Simulation summary

triclinic GaAlIn2B2N6 (P1, no. 1)
functional: DFT (PBEsol)
ΔH_f: -0.57 eV atom⁻¹

NbV2C2 (R-3m)
functional: r²SCAN+rVV10+SOC
ΔH_f: -0.62 eV atom⁻¹

tetragonal ScAgS2 (scandium silver sulfide) (P-421m, no. 113)
functional: HSE06 hybrid DFT
ΔH_f: -1.37 eV atom⁻¹

tetragonal BiNbO4 (bismuth niobium oxide) (I41/amd, no. 141)
functional: HSE06 hybrid DFT
remark: doubtful: two programs disagree under PBEsol
ΔH_f: -2.10 eV atom⁻¹

tetragonal CuScOSe (P4/nmm, no. 129)
functional: HSE06 hybrid DFT
ΔH_f: -2.03 eV atom⁻¹

SrNi2B2N (I4/mmm)
functional: MS2
ΔH_f: -0.50 eV atom⁻¹

TaRe2MoP4 (P3m1)
functional: HSE06 hybrid DFT
ΔH_f: -0.54 eV atom⁻¹

trigonal TiPb2S3Se3 (P3m1, no. 156)
functional: SCAN
remark: doubtful: it includes the strain energy of another functional's geometry
ΔH_f: -0.42 eV atom⁻¹

orthorhombic BaCaHf2O6 (barium calcium hafnium oxide) (Imm2, no. 44)
functional: MACE-MPA-0 (machine-learned potential)
ΔH_f: -3.50 eV atom⁻¹

hexagonal BaPtGa intermetallic (P-6m2, no. 187)
functional: DFT (PBEsol)
ΔH_f: -0.72 eV atom⁻¹

tetragonal ordered Si0.75Ge0.25S2 (I-42m, no. 121)
functional: MACE-MPA-0+D3(BJ) (machine-learned potential)
ΔH_f: -0.61 eV atom⁻¹

orthorhombic Lu2MnCo2 intermetallic (Immm, no. 71)
functional: HSE06 hybrid DFT
remark: doubtful: it relaxed to a cell whose proportions differ from the given one's by over 8%
ΔH_f: -0.16 eV atom⁻¹